{"compound": "crystalline LaF3", "space_group": "P-3c1", "system": "etch reaction LaF3(s) + 2 N2H4(g) → LaF3(N2H4)2(g)", "method": "RPBE//r2SCAN+rVV10", "remark": "only r2SCAN+rVV10 has a lab check's verdict", "overall reaction energy per atom removed [eV]": 1.11}
{"compound": "aqueous reaction SiF3(OSi(OSiH3)3) + H3PO4 → SiF3(OP(O)(OH)2) + Si(OH)(OSiH3)3", "system": "pure water as a continuum only, non-dissociated solutes at 1 mol/L", "method": "ωB97M-V/SMD//B3LYP-D4", "remark": "checked against only a few measurements", "Gibbs energy of reaction at 25 °C [kJ/mol]": 19.7, "electronic energy of reaction [kJ/mol]": 25.2}
{"compound": "bare ruthenium(0001)", "system": "reaction Hf(NMe2)4 → Hf(NMe2)3* + NMe2* (Hf(NMe2)4 = tetrakis(dimethylamido)hafnium) at a full inhibitor layer of aniline (bound by aniline → C6H6N* + ½ H2; 1.9 per nm²), lateral cell area: 1.57 nm²", "method": "r2SCAN+rVV10", "remark": "not checked against measurements", "reaction energy (from the separated reactants to the adsorbed products) [eV]": -1.33}
{"compound": "F_O in low-density a-InGaZnO4 (4.75 g/cm³)", "system": "first shell of the O site before the defect is introduced: Ga at 1.82 Å, In at 2.06 and 2.11 Å", "method": "HSE06", "remark": "a learned potential made the glass; not checked against measurements; one site in one model; the ion has left its site, so it's more like an interstitial near a neutral vacancy", "transition level below conduction band (+1/-1) [eV]": -0.52}
{"compound": "aqueous cleavage of the Si-N bond of Si(SiH3)(NH2)2-NHSiH3 (a cluster model of silicon-rich nitride) by water (helped by H3PO4)", "system": "associative alternative to the lowest reaction path identified, at 1 M etchant with 3 more explicit waters", "method": "PBE0-D3(BJ)/SMD//B3LYP-D4", "remark": "this method missed its lab check; ωB97M-V's Si-N barriers are far below those from measured etch rates", "Gibbs energy barrier at 25 °C (largest rise from the reactants or any minimum reached first) [kJ/mol]": 66.9}
{"compound": "(111) slab in vacuum with 5 cation layers cut from bulk rhombohedral HfO2 (space group R3)", "system": "5.1 × 5.1 × 5.1 Å cell setting, extra F⁻ on the positive side and F in place of O on the negative side, 1 each per 44 Å² cell", "method": "r2SCAN+rVV10", "remark": "not checked against measurements; it may have no barrier to the lower form; only metastable", "change from the bulk in the spacing between cation layers 1 and 2 (counted from the polarization's positive face) [%]": -1.5, "change from the bulk in the spacing between cation layers 2 and 3 (counted from the polarization's positive face) [%]": -1.0, "change from the bulk in the spacing between cation layers 3 and 4 (counted from the polarization's positive face) [%]": -0.1, "change from the bulk in the spacing between cation layers 4 and 5 (counted from the polarization's positive face) [%]": -2.2}
{"compound": "Ru in place of one Sc atom 2.6 Å below the Sc-terminated ScSi(010) surface", "system": "axes c < a < b", "method": "RPBE on rescaled rev-vdW-DF2 geometries", "remark": "the same calculation in rev-vdW-DF2 missed its lab check on pure metals", "substitution energy (Ru taken from solid Ru, Sc returned to solid Sc) [eV]": 1.84}
{"compound": "dissociative electron attachment to gas-phase BCl2Br yielding Br⁻ and BCl2", "method": "B2GP-PLYP-D3(BJ)//ωB97X-D3(BJ)", "remark": "not checked against measurements", "thermochemical threshold energy at 0 K [eV]": 0.98}
{"compound": "reaction MoO2Cl2(g) + e⁻ → MoO2Cl⁺(g) + Cl(g) + 2e⁻", "method": "CCSD(T)//ωB97X-D3(BJ)", "remark": "not checked against measurements; some of this molecule's thresholds have a large triples correction", "thermochemical threshold energy at 0 K [eV]": 13.48}
{"compound": "H3O⁺-assisted cleavage of the Si-O bond in the HSQ model cluster SiH2(OH)-OSiH3 by aqueous HF", "system": "associative route in 1 M pre-associated etchant with 3 extra explicit solvent waters", "method": "r2SCAN-D4/SMD//B3LYP-D4", "remark": "this method missed its lab check", "Gibbs energy barrier at 25 °C (largest rise from the reactants or any minimum reached first) [kJ/mol]": 56.8, "log10 of the Eyring rate per bond in s⁻¹ (25 °C, 1 mol/L of preassociated etchant)": 2.8}
{"compound": "bare Mo(110)", "system": "reaction C4H10N* → C4H8 + NH2* at a full inhibitor layer of butylamine (bound by BuNH2 → C4H10N* + ½ H2; 5.9 per nm²), 1.54 nm² cell", "method": "transition-state theory on r2SCAN+rVV10", "remark": "this method missed its lab check on layers' densities and losses; a lower path may exist; with estimated vibrations", "log10 of the prefactor of the forward reaction in s⁻¹ (250 °C)": 14.0, "log10 of the rate constant of the forward reaction in s⁻¹ (250 °C)": -0.8}
{"compound": "amorphous InZnO_x (In/Zn = 2/1)", "system": "O atom (bonded to 4 In; 3.52 Å from the defect) at interstitial H (charge -1; as H on metal; nearest metals In at 1.9 Å, In at 2.1 Å, In at 3.6 Å, In at 3.7 Å and In at 3.8 Å)", "method": "LAK on r2SCAN geometries", "remark": "such values missed their lab check; a learned potential made the glass; usually not the lowest form at this charge", "quadrupole coupling C_Q of ¹⁷O [MHz]": 1.06}
{"compound": "a parallel bilayer of H-MoTe2 midway between AbA BcB and AbA CaC stacking", "system": "at -4% biaxial strain, sites lettered from the bottom, anions in capitals", "method": "LDA", "remark": "not checked against measurements", "energy relative to AbA BcB stacking [meV per unit cell]": 20.03, "interlayer spacing between the facing atomic planes [Å]": 3.608}
{"compound": "the second intermediate in the aqueous cleavage of the Si-C bond of Si(OH)3-C≡CH (a cluster model of a low-k film, as made or after a plasma) by HF2⁻", "system": "3 further explicit waters, etchant at 1 mol/L, associative path; at this point: with the bond broken and a new group on the center", "method": "B3LYP-D4/C-PCM", "Si-C distance (bond to the leaving group) [Å]": 3.790, "Si-F distance (new bond) [Å]": 1.618, "angle between the new bond and the bond to the leaving group [degrees]": 116}
{"compound": "alpha-quartz SiO2", "space_group": "P3221", "system": "Os on Si's site, net spin 3 μB at charge -1 and 2 μB at charge -2, in a metastable form at charge -2", "method": "HISS", "remark": "such values missed their lab check", "emission width at 0 K (hole capture at charge -2) [eV]": 0.62}
{"compound": "β-gallia", "system": "Pt at an interstitial site", "method": "r²SCAN", "remark": "this charge state isn't settled", "distance from the Pt atom to its nearest neighbour, O (charge +5) [Å]": 1.95, "distance from the Pt atom to its nearest neighbour, O (charge +4) [Å]": 1.99, "distance from the Pt atom to its nearest neighbour, O (charge +2) [Å]": 1.98, "distance from the Pt atom to its nearest neighbour, O (charge 0) [Å]": 1.98}
{"compound": "dizirconium silicide", "space_group": "I4/mcm", "system": "vacancy on the Zr sublattice", "method": "r2SCAN + dilute-defect thermodynamics", "remark": "this method missed its lab check on diffusion in compounds; uses lower magnetic states in which it wasn't relaxed", "effective (Arrhenius) formation energy at 300 °C (stoichiometric crystal) [eV]": 3.82, "effective (Arrhenius) formation energy at 300 °C (0.2 at.% excess Si) [eV]": 2.98, "effective (Arrhenius) formation energy at 300 °C (0.2 at.% excess Zr) [eV]": 4.98}
{"compound": "Si2H6 adsorbed on silicon (100)-(2×1) terminated with one H per dimer atom", "system": "molecular adsorption, coverage 0.85 nm⁻²", "method": "ωB97M-V//r2SCAN+rVV10", "remark": "not checked against measurements", "adsorption energy (negative if bound) [eV]": -0.50}
{"compound": "Σ7 (321)[-111] symmetric tilt grain boundary in rock-salt TiC", "method": "r2SCAN + Landauer transport", "remark": "this method missed its lab check on pure metals' clean boundaries", "specific resistance [fΩ m²]": 18.7, "mean electron reflection probability [%]": 85.9, "Landauer conductance per area [×10¹⁵ S/m²]": 0.04593}
{"compound": "amorphous InZnO_x (In/Zn = 1/3)", "system": "O atom (bonded to 1 In and 3 Zn at 1.93 to 2.09 Å), pristine, quenched model 1", "method": "HSE06 on r2SCAN geometries", "remark": "such values missed their lab check; a learned potential made the glass", "quadrupole coupling C_Q of ¹⁷O [MHz]": -2.34}
{"compound": "zirconium oxide", "space_group": "P4_2/nmc", "system": "Bi-on-Zr substitution", "method": "HSE06", "remark": "spin-orbit coupling matters here, and is left out; the host's gap may be too narrow; this method missed its lab check", "transition level above valence band (+1/-1) [eV]": 2.19, "transition level below conduction band (+1/-1) [eV]": 3.55}
{"compound": "bare CoSi2(111) slab whose topmost trilayer is Si–Co–Si", "system": "C atom (bonded to H and 2 C, and to Si of the surface) of intact adsorbed MgCp2, adsorbate coverage of 0.91 per nm²", "method": "PBEsol ΔSCF on r2SCAN+rVV10 geometries", "remark": "its lab check passed, but had no case like this; partly dissociated, with a bond stretched by over 18%", "core-level C 1s binding energy (from the Fermi level, calibrated to one measured line) [eV]": 284.46}
{"compound": "initially bare RuAl(110), after adsorbing 23.9 O per nm²", "system": "reaction H2O(g) → O(surface) + H2(g), 1.00 nm² cell", "method": "r2SCAN+rVV10", "remark": "this method missed its lab check; a rebuilt layer, which a real surface needn't reach; r2SCAN+rVV10's magnetism here may be an artefact", "mean reaction energy (from zero up to this coverage) [eV]": -1.44}
{"compound": "amorphous InGaO_x (In/Ga = 1/2)", "system": "O atom (bonded to 2 In and 1 Ga at 1.86 to 2.18 Å), pristine, quenched model 2", "method": "r²SCAN", "remark": "such values missed their lab check; a learned potential made the glass", "quadrupole coupling C_Q of ¹⁷O [MHz]": 5.33, "field-gradient asymmetry η": 0.47}
{"compound": "NiSi2", "space_group": "Fm-3m", "system": "free-standing 0.38 nm thick (110) film, 2 atomic layers, 300 K, current along [1-10]", "method": "RPBE on rescaled r2SCAN geometries", "remark": "not checked against measurements", "ballistic conductance per width [G₀/nm]": 2.23, "ballistic conductance per cross-sectional area [×10¹⁵ S/m²]": 0.445, "ratio to the bulk's ballistic conductance per area": 0.748, "ratio to the bulk's conductivity (at the same constant relaxation time)": 0.619}
{"compound": "vitreous Si4O5N2", "system": "one Cl2 molecule, transition state for passage through the bottleneck of one cell (ring of 8 Si, 4 N and 4 O), centred 1.91 Å from the nearest atom of the undeformed glass, tightest contact Cl to O at 2.50 Å", "method": "r2SCAN+rVV10", "remark": "a learned potential made the glass; for the intact gas, which may also react with the glass", "harmonic wavenumber of the guest with the glass held still (highest mode) [cm-1]": 530, "harmonic wavenumber of the guest with the glass held still (2nd highest mode) [cm-1]": 290, "harmonic wavenumber of the guest with the glass held still (3rd highest mode) [cm-1]": 280, "harmonic wavenumber of the guest with the glass held still (4th highest mode) [cm-1]": 270, "harmonic wavenumber of the guest with the glass held still (5th highest mode) [cm-1]": 180}
{"compound": "F on O's site in amorphous Ga-Zn oxide (Ga:Zn = 1:5)", "system": "charge -1, as a fluoride ion, with two electrons trapped near it, with F bonded to Zn at 1.98 Å, Zn at 2.05 Å", "method": "r²SCAN", "remark": "a learned potential made the glass; in a larger cell the conduction band may take its electrons", "highest harmonic wavenumber of the defect's atoms, with the host held [cm-1]": 363, "Bader charge of that F [e]": -0.80}
{"compound": "Ti(CH3)Cl3* + SiCl3* → Ti(CH3)Cl2* + SiCl4* on C54-TiSi2(111) (Si termination)", "method": "harmonic transition-state theory on r2SCAN+rVV10//rev-vdW-DF2", "remark": "the same calculation in rev-vdW-DF2 missed its lab check on barriers; a pose that displaces a surface atom is lower; only an estimate, as no saddle converged", "log10 of the backward rate constant in s⁻¹ (300 °C, per site at unit coverages)": 7.7}
{"compound": "c-[CH2CH2CH2CHCHCH] adsorbed on Mo3Si(110) with Si termination", "method": "RPBE//rev-vdW-DF2", "remark": "the same calculation in rev-vdW-DF2 missed its lab check", "formation energy (against CH4(g) and H2(g)) [eV]": 6.56}
{"compound": "gas-phase ion-pair formation e⁻ + CoMe2 → CoMe⁺ + CH3⁻ + e⁻", "method": "CCSD(T)//ωB97X-D3(BJ)", "remark": "not checked against measurements", "thermochemical threshold energy at 0 K [eV]": 9.68}
{"compound": "amorphous 3:1:2 indium-gallium-zinc oxide", "system": "In atom (bonded to 5 O; 3.74 Å from the defect) at an O vacancy (charge +2; the missing O was bonded to 1 In, 1 Ga and 2 Zn; nearest metals Zn at 2.3 Å, In at 2.7 Å, Zn at 2.7 Å, Ga at 2.9 Å and Ga at 3.3 Å)", "method": "LAK on r2SCAN geometries", "remark": "such values missed their lab check, which had only other elements; a learned potential made the glass", "quadrupole coupling C_Q of ¹¹⁵In [MHz]": 239}
{"compound": "a C dangling bond (backed by three Si) near the interface of SiO2 on the polar faces of 4H-SiC", "system": "0.8 Å into the 4H-SiC from interface 2, the C face, (000-1), of 4H-SiC against SiO2, total charge 0, reaction: C-H + HF → C-F + H2", "method": "HISS", "remark": "one path at one site in one model; more than one step, with one saddle converged; not checked against measurements", "forward barrier [eV]": 5.69, "reverse barrier [eV]": 3.43}